Relaxed structures from a DFT study of C on Si's site near the interface of Al2O3 on 4H-SiC(0001)

They can include metastable forms and reference structures, such as a clean host or a free molecule. Learned potentials proposed many of the starting structures, and made any amorphous part.

A periodic cell (Al100C151H8O162Si149), relaxed in HSE06:
570
Lattice="10.6706 11.0892 0 -11.5242 11.0892 0 0.2194 0.2714 24.2736" pbc="T T T"
C -3.357 11.878 0.129
C 7.739 11.878 0.128
C -0.783 3.075 0.231
C -3.794 3.738 0.221
C -4.623 6.647 0.233
C 0.427 8.201 0.214
C -5.522 9.618 0.189
C 5.575 9.619 0.186
C -1.209 14.165 0.228
C -4.221 14.829 0.22
C -7.252 15.519 0.183
C 3.846 15.518 0.188
C -5.049 17.737 0.229
C -0.003 19.289 0.214
C 0.046 0.082 0.291
C -7.679 7.508 0.286
C 3.419 7.509 0.284
C -2.429 8.904 0.259
C -8.52 10.471 0.277
C 2.578 10.472 0.278
C -0.379 11.171 0.295
C -6.36 12.598 0.324
C 4.737 12.599 0.325
C -2.857 19.993 0.256
C 2.205 2.328 0.374
C 1.281 5.229 0.375
C -1.647 5.971 0.436
C 1.778 13.418 0.376
C 0.853 16.317 0.372
C -2.075 17.06 0.435
Si -2.503 2.512 0.801
Si -6.369 6.182 0.777
Si 4.729 6.183 0.773
Si -4.213 8.392 0.799
Si 6.883 8.393 0.796
Si -5.049 11.345 0.812
Si 6.047 11.346 0.81
Si -2.928 13.603 0.799
Si 0.449 1.832 0.887
Si -3.376 5.44 0.912
Si 1.694 7.01 0.877
Si -7.187 9.202 0.911
Si 3.911 9.203 0.909
Si -10.234 9.891 0.888
Si 0.866 9.891 0.893
Si -2.106 10.673 0.862
Si 8.99 10.672 0.86
Si 0.022 12.922 0.888
Si 5.172 14.349 0.856
Si -5.926 14.351 0.851
Si -3.803 16.532 0.912
Si 1.265 18.097 0.874
Si 2.626 4.047 1.006
Si -1.193 7.693 0.996
Si -8.044 12.153 0.99
Si 3.053 12.153 0.991
Si 2.198 15.136 1.007
Si -1.624 18.782 0.997
Si -0.401 4.733 1.063
Si -0.828 15.822 1.061
C -2.509 2.512 2.735
C -6.37 6.217 2.714
C 4.728 6.219 2.709
C -4.198 8.431 2.719
C 6.896 8.434 2.714
C -5.061 11.378 2.731
C 6.034 11.377 2.727
C -2.932 13.607 2.73
C 0.484 1.797 2.78
C -3.373 5.463 2.797
C 1.744 6.966 2.785
C -1.222 7.701 2.85
C -7.214 9.198 2.784
C 3.885 9.201 2.78
C -10.191 9.918 2.779
C 0.912 9.917 2.786
C -2.08 10.661 2.761
C 9.014 10.661 2.757
C -8.058 12.14 2.833
C 3.038 12.142 2.833
C 0.057 12.887 2.782
C 5.17 14.348 2.763
C -5.929 14.352 2.755
C -3.801 16.559 2.799
C 1.313 18.05 2.78
C 2.61 4.019 2.851
C -0.387 4.735 2.892
C 2.182 15.109 2.853
C -0.815 15.826 2.891
C -1.657 18.79 2.853
Si -1.235 1.296 3.396
Si -2.109 4.225 3.439
Si -5.087 4.987 3.396
Si 3.04 5.753 3.417
Si -2.943 7.197 3.412
Si -5.918 7.94 3.363
Si 5.178 7.944 3.358
Si -8.918 8.685 3.415
Si 2.191 8.689 3.427
Si -0.801 9.435 3.424
Si -3.786 10.155 3.381
Si 7.307 10.156 3.377
Si -6.759 10.903 3.418
Si 4.338 10.904 3.416
Si -9.775 11.64 3.421
Si 1.322 11.642 3.423
Si -1.662 12.387 3.398
Si -4.639 13.111 3.368
Si 6.456 13.099 3.381
Si -7.618 13.872 3.437
Si 3.477 13.873 3.44
Si -2.537 15.321 3.438
Si -5.515 16.08 3.391
Si 2.611 16.843 3.421
Si -3.381 18.296 3.422
Si -1.232 20.525 3.42
Si 0.904 3.504 3.463
Si 0.056 6.473 3.468
Si 0.475 14.595 3.466
Si -0.377 17.564 3.467
C -1.231 1.296 5.293
C 0.908 3.504 5.337
C -2.097 4.234 5.324
C 3.04 5.737 5.307
C 0.059 6.469 5.342
C -2.941 7.203 5.303
C -5.923 7.94 5.273
C 5.171 7.944 5.262
C -8.914 8.682 5.307
C 2.208 8.689 5.33
C -0.794 9.435 5.311
C -3.787 10.156 5.282
C 7.306 10.158 5.272
C -6.772 10.9 5.303
C 4.322 10.903 5.297
C -9.768 11.64 5.308
C 1.328 11.642 5.309
C -1.659 12.39 5.298
C -4.646 13.115 5.276
C 6.445 13.09 5.301
C -7.625 13.862 5.318
C 3.468 13.863 5.32
C 0.477 14.597 5.34
C -2.527 15.338 5.323
C -5.51 16.082 5.286
C 5.589 16.074 5.293
C 2.609 16.828 5.313
C -0.382 17.562 5.342
C -3.391 18.315 5.325
C -1.23 20.526 5.305
Si 0.476 1.778 5.936
Si 2.618 4.008 5.937
Si -0.381 4.736 5.946
Si -3.373 5.478 5.926
Si 4.746 6.227 5.917
Si 1.77 6.965 5.948
Si -1.231 7.707 5.931
Si -4.221 8.435 5.919
Si 6.843 8.467 5.944
Si -7.201 9.172 5.923
Si 3.933 9.186 5.949
Si 0.919 9.915 5.937
Si -2.083 10.662 5.921
Si 9.007 10.661 5.913
Si -5.065 11.389 5.914
Si 6.02 11.35 5.944
Si -8.057 12.132 5.926
Si 3.039 12.134 5.923
Si 0.049 12.87 5.94
Si -2.95 13.613 5.929
Si 8.145 13.597 5.931
Si 5.182 14.344 5.924
Si -5.915 14.357 5.919
Si 2.187 15.098 5.941
Si -0.813 15.832 5.949
Si -3.808 16.583 5.927
Si 4.32 17.311 5.927
Si 1.328 18.052 5.949
Si -1.674 18.803 5.932
Si 0.478 21.003 5.931
C 0.48 1.776 7.818
C 2.618 4.005 7.82
C -0.378 4.735 7.826
C -3.362 5.481 7.806
C 4.746 6.222 7.8
C 1.787 6.973 7.827
C -1.224 7.71 7.806
C -4.223 8.435 7.806
C -7.206 9.172 7.817
C 0.951 9.901 7.818
C -2.077 10.663 7.805
C 9.008 10.664 7.793
C -5.072 11.386 7.799
C -8.058 12.134 7.807
C 3.036 12.138 7.802
C 0.056 12.869 7.822
C -2.956 13.622 7.816
C 8.124 13.579 7.815
C 5.192 14.321 7.807
C -5.911 14.363 7.805
C 2.187 15.093 7.826
C -0.815 15.834 7.829
C -3.807 16.617 7.805
C 4.321 17.303 7.815
C 1.319 18.044 7.832
C -1.699 18.814 7.804
C 0.48 20.996 7.813
C 6.721 8.581 7.859
C 4.085 9.232 7.873
C 5.971 11.19 7.858
Si -0.823 2.992 8.435
Si -1.656 5.988 8.442
Si 6.424 6.764 8.446
Si 0.488 8.183 8.449
Si -2.515 8.934 8.436
Si 8.524 8.966 8.433
C 5.592 9.66 8.422
Si -8.487 10.413 8.45
Si -0.352 11.132 8.436
Si 7.687 11.83 8.438
Si -3.378 11.886 8.439
Si -6.344 12.632 8.421
Si 4.75 12.574 8.423
Si -9.332 13.367 8.444
Si 1.768 13.366 8.449
Si -1.242 14.097 8.436
Si -7.195 15.589 8.436
Si 3.904 15.567 8.44
Si -2.099 17.092 8.443
Si -0.804 22.223 8.431
Si 1.341 5.234 8.457
Si -4.637 6.706 8.453
Si 3.513 7.477 8.45
Si -5.498 9.663 8.457
Si 2.669 10.419 8.454
Si -4.217 14.89 8.457
Si 6.885 14.855 8.452
Si 0.897 16.317 8.464
Si 3.033 18.537 8.454
Si 0.026 19.276 8.452
C 5.583 9.658 10.098
C -0.83 2.988 10.313
C -1.639 6.006 10.311
C -4.632 6.705 10.337
C 3.456 7.44 10.334
C 0.486 8.167 10.34
C -2.524 8.941 10.312
C 8.571 8.952 10.299
C -0.364 11.117 10.317
C -3.404 11.878 10.334
C 7.692 11.873 10.323
C -6.345 12.646 10.292
C 4.747 12.645 10.284
C -1.252 14.079 10.313
C -7.193 15.583 10.329
C 3.905 15.576 10.332
C -2.074 17.102 10.312
C -5.072 17.803 10.316
C 3.026 18.535 10.35
C 0.049 19.259 10.344
C -0.798 22.21 10.311
C 1.331 5.208 10.359
C -5.511 9.658 10.362
C -8.488 10.429 10.353
C 2.611 10.435 10.35
C -9.326 13.373 10.354
C 1.776 13.37 10.36
C -4.199 14.9 10.372
C 6.899 14.89 10.364
C 0.896 16.297 10.371
Si 0.473 1.765 10.894
Si 2.63 4.007 10.94
Si -0.407 4.729 10.932
Si 4.762 6.229 10.936
Si 6.855 8.448 10.909
Si 3.9 9.171 10.871
Si 0.916 9.882 10.948
Si -2.097 10.659 10.899
Si 8.994 10.663 10.897
Si 5.967 11.35 10.883
Si 0.05 12.854 10.896
Si -2.967 13.6 10.895
Si 8.123 13.591 10.893
Si -5.898 14.362 10.914
Si 5.203 14.352 10.906
Si 2.201 15.094 10.945
Si -0.849 15.821 10.938
Si 4.336 17.309 10.938
Si 0.478 20.977 10.948
Si -3.309 5.545 11.028
Si 1.758 6.925 10.954
Si -1.239 7.727 10.953
Si -4.222 8.424 10.991
Si -7.22 9.17 10.952
Si -5.119 11.388 10.974
Si -8.033 12.16 10.953
Si 3.072 12.158 10.961
Si -3.754 16.659 11.022
Si 1.32 18.015 10.964
Si -1.679 18.826 10.952
H 0.496 1.718 12.37
H 4.734 6.2 12.426
H 0.073 12.807 12.371
H 4.304 17.282 12.429
O -0.508 4.671 12.516
O 6.869 8.362 12.517
O 3.82 9.24 12.524
O -2.021 10.731 12.533
O 9.078 10.752 12.529
O 5.738 11.294 12.501
O -0.985 15.752 12.519
O 2.789 4.019 12.622
O 1.835 6.872 12.618
O -1.352 7.902 12.607
O -4.186 8.287 12.588
O -7.34 9.265 12.602
O 0.896 9.673 12.592
O -5.345 11.443 12.605
O 3.236 12.246 12.639
O -7.885 12.253 12.63
O -3.075 13.529 12.56
O 8.007 13.54 12.556
O -5.902 14.284 12.586
O 5.209 14.28 12.579
O 2.368 15.108 12.626
O -3.589 16.876 12.639
O 1.401 17.972 12.626
O -1.805 19.019 12.602
O 0.462 20.786 12.592
O -3.09 5.713 12.658
Al 4.271 10.767 13.409
Al -2.986 7.432 13.549
Al -6.853 10.835 13.469
Al -7.486 14 13.543
Al 3.627 14.002 13.541
Al -3.473 18.566 13.506
Al -1.718 4.126 13.659
Al 1.982 8.455 13.672
Al -0.94 9.43 13.68
Al -1.955 12.116 13.746
Al 9.125 12.152 13.733
Al -4.612 13.446 13.741
Al -2.138 15.142 13.68
Al 1.575 19.583 13.665
Al -1.392 20.545 13.678
Al 6.498 13.515 13.775
Al 2.553 5.402 13.93
Al 2.135 16.505 13.931
O -0.776 2.629 14.134
O -1.173 13.677 14.139
O -0.617 11.102 14.403
O 10.45 11.128 14.415
O -3.334 3.806 14.591
O -2.403 8.909 14.611
O -8.383 10.132 14.592
O 2.725 10.08 14.551
O -3.561 12.116 14.6
O 7.512 12.135 14.579
O -6.379 13.045 14.631
O 4.761 13.092 14.637
O -3.773 14.864 14.569
O -2.875 20.029 14.592
O 3.934 4.385 14.725
O 2.863 7.063 14.72
O 3.517 15.487 14.723
O 2.443 18.17 14.72
O 0.465 8.762 14.772
O 0.034 19.889 14.765
Al -10.03 11.022 14.865
Al 1.095 11.01 14.856
O -9.518 12.735 14.885
O 1.607 12.723 14.891
O 1.268 4.533 14.959
O 0.851 15.617 14.954
Al 0.7 2.783 15.059
O -1.314 5.242 15.052
O -5.956 10.479 15.137
O 5.138 10.488 15.107
Al 0.3 13.862 15.065
O -1.742 16.28 15.056
O -3.465 6.828 15.237
O -3.885 17.921 15.212
Al -3.119 5.158 15.73
Al -3.548 16.239 15.697
Al -4.416 11.187 15.777
Al 6.679 11.188 15.758
Al 0.154 5.481 15.983
Al 3.817 9.613 16.035
Al -0.273 16.561 15.974
Al -7.286 9.617 16.059
Al -2.947 8.388 16.218
Al -6.786 12.46 16.237
Al 4.318 12.466 16.218
Al -3.38 19.478 16.202
Al -7.085 15.471 16.413
Al 4.017 15.476 16.412
Al 2.839 7.158 16.478
Al 2.405 18.25 16.477
O -0.146 2.39 16.642
O 0.975 6.888 16.625
Al 0.372 8.614 16.604
O -10.524 10.666 16.622
O 0.584 10.658 16.613
O -0.555 13.474 16.642
O 0.536 17.981 16.6
Al -0.06 19.71 16.592
O -6.577 8.009 16.823
O 4.529 8.008 16.806
O -8.798 8.88 16.84
O 2.309 8.878 16.832
O -5.303 15.458 16.752
O 5.8 15.462 16.763
O -3.734 10.017 16.894
O 7.354 10.02 16.882
O -5.127 12.473 16.89
O 5.971 12.467 16.889
O -7.632 11.119 17.023
O 3.464 11.119 16.989
O -7.483 13.854 17.13
O 3.62 13.855 17.125
O -1.825 19.557 17.137
O -1.395 8.457 17.154
O -2.201 5.077 17.322
O 3.253 5.531 17.262
O -2.643 16.158 17.309
O 2.82 16.62 17.258
Al 0.23 0.939 17.56
O 0.352 4.7 17.638
Al -0.186 12.02 17.558
O -0.077 15.792 17.633
O -3.81 7.451 17.712
Al -4.674 14.039 17.689
Al 6.417 14.032 17.695
O -4.237 18.539 17.698
Al -1.058 3.57 17.759
Al 1.93 10.433 17.84
Al -1.484 14.656 17.75
Al -9.182 10.435 17.853
O -2.992 13.714 18.082
O 8.1 13.723 18.091
Al -5.474 7.783 18.199
Al 5.627 7.785 18.19
Al 1.883 5.164 18.416
Al -2.458 6.487 18.364
O -9.686 12.177 18.381
O 1.423 12.171 18.373
Al 1.455 16.248 18.415
Al -2.892 17.566 18.352
O -1.435 11.225 18.542
O 9.649 11.23 18.538
O 0.582 9.059 18.623
Al -8.252 13.192 18.573
Al 2.85 13.192 18.568
O 0.148 20.149 18.626
Al -3.974 10.312 18.682
Al 7.124 10.317 18.67
O -5.552 9.481 18.89
O 5.547 9.481 18.884
Al -1.198 9.073 18.98
Al -1.632 20.158 18.968
O -0.471 2.623 19.246
O 2.373 3.547 19.204
O -0.896 13.713 19.242
O 1.946 14.633 19.2
O -8.398 9.979 19.341
O 2.71 9.976 19.328
O -1.282 7.245 19.428
Al -2.372 12.548 19.398
Al 8.719 12.551 19.401
O -5.361 14.55 19.359
O 5.732 14.55 19.363
O -1.715 18.33 19.412
O -5.741 6.461 19.515
O 5.359 6.463 19.51
O -4.151 11.901 19.547
O 6.941 11.903 19.547
O -6.928 12.272 19.484
O 4.171 12.271 19.478
O -2.905 9.309 19.615
O 8.188 9.31 19.608
O 1.697 6.427 19.685
Al -6.793 10.463 19.676
Al 4.311 10.462 19.675
O 1.267 17.513 19.682
O -2.968 5.519 19.768
Al 1.781 8.42 19.84
O -3.396 16.604 19.762
Al 1.347 19.508 19.843
Al -4.624 5.118 19.947
Al -5.052 16.207 19.944
Al 1.008 2.838 20.123
Al 0.581 13.926 20.122
Al -5.609 13.141 20.455
Al 5.487 13.139 20.456
O -7.734 8.116 20.628
O 3.369 8.12 20.626
Al -1.671 6.295 20.93
Al -2.099 17.384 20.92
O -0.892 9.698 20.968
O -1.322 20.787 20.965
Al -6.673 6.885 21.062
Al 4.427 6.886 21.058
O -10.011 12.457 21.054
O 1.087 12.456 21.052
O 0.68 4.178 21.204
O -1.911 12.243 21.205
O 9.184 12.243 21.204
O 0.254 15.266 21.203
Al 1.506 5.811 21.432
Al -2.584 9.19 21.416
Al 8.511 9.191 21.409
O -6.594 10.315 21.44
O 4.504 10.319 21.44
Al 1.078 16.898 21.429
O 1.366 9.1 21.523
Al 10.722 11.35 21.501
Al -0.374 11.351 21.504
O 0.936 20.186 21.528
O 3.424 5.468 21.61
O -7.106 13.642 21.613
O 3.99 13.639 21.613
O 2.996 16.555 21.612
O -0.074 6.847 21.737
O -2.821 7.402 21.719
O -0.504 17.935 21.728
O -3.248 18.491 21.709
O -4.652 5.146 21.785
O -4.322 13.429 21.792
O 6.775 13.429 21.793
O -5.079 16.237 21.782
O -5.375 7.871 21.861
O 5.723 7.872 21.86
O -1.853 4.699 22.022
O -3.838 10.358 21.974
O 7.26 10.358 21.971
O -2.28 15.789 22.018
Al -8.076 9.325 22.053
Al 3.023 9.326 22.053
Al -8.542 12.531 22.138
Al 2.554 12.53 22.139
Al -3.271 12.03 22.384
Al 7.826 12.03 22.384
Al -3.442 3.957 22.527
Al -0.011 8.531 22.532
Al -5.354 9.59 22.497
Al 5.745 9.591 22.495
Al -3.869 15.048 22.525
Al -0.442 19.617 22.532
Al -4.215 6.783 22.577
Al -7.583 15.152 22.626
Al 3.515 15.15 22.628
Al -4.64 17.874 22.573
Al -0.26 4.22 22.747
Al -0.688 15.31 22.744
O 3.528 8.058 23.149
O -1.743 9.145 23.134
O -8.339 10.962 23.051
O 2.759 10.962 23.052
O -2.172 20.23 23.132
O 2.61 2.814 23.194
O 1.224 5.267 23.235
O -7.568 8.058 23.15
O -11.143 11.433 23.152
O -0.04 11.433 23.155
O 2.182 13.904 23.195
O 0.794 16.358 23.232
H -6.165 12.865 23.504
H 4.931 12.869 23.505
H -1.377 6.29 23.622
H -1.804 17.38 23.62
